{"compound": "ZnS", "space_group": "P63mc", "system": "slip by 1/3[-12-10] on (10-10), between atomic planes 1.10 Å apart, between its closer planes", "method": "r2SCAN", "remark": "not checked against measurements", "unstable stacking energy, atoms relaxed only perpendicular to the fault plane [mJ/m²]": 1205, "fractional slip displacement at the energy maximum, relaxed only along the plane normal": 0.5, "ideal shear strength (atoms relaxed only normal to the slip plane) [GPa]": 15.38}
{"compound": "beta-Si3N4 (0001) with 6.0 OH and 6.0 NH groups per nm²", "system": "reaction O-H* + MoO2(acac)2 → O-MoO(OH)(acac)2* (MoO2(acac)2 = bis(acetylacetonato)dioxomolybdenum), 1.50 nm² cell", "method": "optB88-vdW//r2SCAN+rVV10", "remark": "r2SCAN+rVV10 missed its lab check on barriers; a higher saddle may lie on the way; an unconfirmed saddle; the slab has a lower form", "activation barrier from the adsorbed state [eV]": 1.29, "transition-state energy relative to the separated reactants [eV]": -0.26}